Simulation summary

| Crystal | Case | Method | Remark | Result |
|---|---|---|---|---|
| α-cristobalite SiO2(101) with 4.9 single silanols per nm² | reaction O-H* + SnEt4 → O-SnEt3* + C2H6 (first ligand exchange), 1.63 nm² cell | transition-state theory on HSE06-D3(BJ)//r2SCAN+rVV10 with a ωB97M-V cluster correction | r2SCAN+rVV10 missed its lab check on barriers | base-10 logarithm of the forward reaction rate constant (s⁻¹) from the adsorbed complex at 100 °C -2.3; base-10 logarithm of the forward reaction rate constant (s⁻¹) from the adsorbed complex at 200 °C 0.8; base-10 logarithm of the forward reaction rate constant (s⁻¹) from the adsorbed complex at 300 °C 2.9; base-10 logarithm of the forward reaction rate constant (s⁻¹) from the adsorbed complex at 400 °C 4.3 |
| 2×1-reconstructed Si(100) with each dimer atom terminated by one H | reaction Si-H* + VOCl3 → Si-VOCl2* + HCl (ligand exchange on a hydrogen-ended surface), in-plane supercell area 1.18 nm² | transition-state theory on rev-vdW-DF2//r2SCAN+rVV10 | not checked against measurements | log10 of the surface reaction rate constant in s⁻¹, starting from the adsorbed state, at 300 °C 1.4; log10 of the surface reaction rate constant in s⁻¹, starting from the adsorbed state, at 400 °C 3.1 |
| Si0.5Ge0.5(100) with OH-terminated Si and H-terminated Ge on every dimer, on alternate sides of the row | reaction O-H* + ZnEt2 → O-ZnEt* + C2H6 (first ligand exchange), in-plane supercell area 1.22 nm² | transition-state theory on r2SCAN+rVV10 | this method missed its lab check on barriers; one random arrangement of the alloy | log10 of the surface reaction rate constant in s⁻¹, starting from the adsorbed state, at 300 °C 6.5; log10 of the surface reaction rate constant in s⁻¹, starting from the adsorbed state, at 400 °C 7.4 |
| Ge(100)-(2×1), with one H on each dimer atom | reaction Ge-H* + SiH2Cl2 → Ge-Cl* + SiH3Cl (ligand's swap with surface hydrogen), 1.28 nm² cell | transition-state theory on r2SCAN+rVV10 | not checked against measurements | log10 of the surface reaction rate constant in s⁻¹, starting from the adsorbed state, at 300 °C 0.7; log10 of the surface reaction rate constant in s⁻¹, starting from the adsorbed state, at 400 °C 2.5 |
| LiF (100) surface | ligand transfer F* + Sn(CH3)4 → CH3* + SnF(CH3)3, which hands CH3 to a top Li atom (originally bonded to 5 F), 1.18 nm² slab cell | transition-state theory on rev-vdW-DF2//r2SCAN+rVV10 | r2SCAN+rVV10 missed its lab check on barriers; a lower path may exist; the products lie above the transition state | log10 of the surface reaction rate constant in s⁻¹ at 150 °C, from the adsorbed state -19.6; log10 of the surface reaction rate constant in s⁻¹ at 250 °C, from the adsorbed state -13.5; log10 of the surface reaction rate constant in s⁻¹ at 350 °C, from the adsorbed state -9.4 |
| β-Si3N4(0001) slab with 6.0 NH2 and 6.0 NH surface sites per nm² | reaction Si-N-H* + WF6 → Si-N-WF5* + HF (next cycle's ligand exchange; following N-H* + SiCl4 → N-SiCl3* + HCl and then N-SiCl3* + NH3 → N-SiCl2(NH2)* + HCl and then N-SiCl2(NH2)* + NH3 → N-SiCl(NH2)2* + HCl and then N-SiCl(NH2)2* + NH3 → N-Si(NH2)3* + HCl; the grafted Si is bonded to one NH of the surface), A_cell = 1.50 nm² | transition-state theory on rev-vdW-DF2//r2SCAN+rVV10 | r2SCAN+rVV10 missed its lab check on barriers | base-10 logarithm of the forward reaction rate constant (s⁻¹) from the adsorbed complex at 300 °C 5.4; base-10 logarithm of the forward reaction rate constant (s⁻¹) from the adsorbed complex at 400 °C 6.5 |
| (0001) surface of α-Al2O3, hydroxylated with 15.3 bridging OH per nm² | reaction O-H* + O-Ta(NMe2)4* → (O)2Ta(NMe2)3* + HNMe2 (later ligand exchange; following O-H* + Ta(NMe2)5 → O-Ta(NMe2)4* + HNMe2; the grafted Ta is bonded to one O of the surface), A_cell = 1.37 nm² | transition-state theory on r2SCAN+rVV10 | this method missed its lab check on barriers; a lower path may exist | log10 of the first-order rate constant for barrier crossing in 1/s at 100 °C 6.7; log10 of the first-order rate constant for barrier crossing in 1/s at 200 °C 8.0; log10 of the first-order rate constant for barrier crossing in 1/s at 300 °C 8.9; log10 of the first-order rate constant for barrier crossing in 1/s at 400 °C 9.5 |
| hydroxylated rutile SnO2(110) with 4.7 terminal and 4.7 bridging OH groups per nm² | reaction O-H* + Sn(hmds)2 → O-Sn(hmds)* + SiMe3(NHSiMe3) (first ligand exchange; hmds = bis(trimethylsilyl)amido), in-plane supercell area 1.29 nm² | transition-state theory on HSE06-D3(BJ)//r2SCAN+rVV10 | r2SCAN+rVV10 missed its lab check on barriers; crowded by its periodic images; other bonds change too; sensitive to the slab's thickness | log10 of the surface reaction rate constant in s⁻¹, starting from the adsorbed state, at 100 °C 7.6; log10 of the surface reaction rate constant in s⁻¹, starting from the adsorbed state, at 200 °C 8.6; log10 of the surface reaction rate constant in s⁻¹, starting from the adsorbed state, at 300 °C 9.3; log10 of the surface reaction rate constant in s⁻¹, starting from the adsorbed state, at 400 °C 9.7 |
| hydroxylated monoclinic HfO2(-111) with 2.3 terminal and 2.3 bridging OH/nm² | reaction O-H* + Ga(NMe2)3 → O-Ga(NMe2)2* + HNMe2 (first ligand exchange), in-plane supercell area 1.31 nm² | transition-state theory on r2SCAN+rVV10 | this method missed its lab check on barriers; the reference surface relaxed to a lower form; the surface rearranged as it relaxed | log10 of the surface reaction rate constant in s⁻¹, starting from the adsorbed state, at 100 °C 8.4; log10 of the surface reaction rate constant in s⁻¹, starting from the adsorbed state, at 200 °C 9.5; log10 of the surface reaction rate constant in s⁻¹, starting from the adsorbed state, at 300 °C 10.2; log10 of the surface reaction rate constant in s⁻¹, starting from the adsorbed state, at 400 °C 10.7 |
| otherwise clean InP(111)A-2×2 | reaction AsH2C(CH3)3(g) + Cl* → AsHC(CH3)3* + HCl(g) (exchange with a surface group; the molecule's H atom bonds to the surface group's Cl atom, and the rest of the molecule stays on the surface) at a surface In atom, adjacent P-H group, surface supercell of 1.80 nm² | transition-state theory on rev-vdW-DF2//r2SCAN+rVV10 | not checked against measurements; the products lie above the transition state | log10 of the surface reaction rate constant in s⁻¹, starting from the adsorbed state, at 400 °C 4.1; log10 of the surface reaction rate constant in s⁻¹, starting from the adsorbed state, at 550 °C 5.7; log10 of the surface reaction rate constant in s⁻¹, starting from the adsorbed state, at 700 °C 6.8 |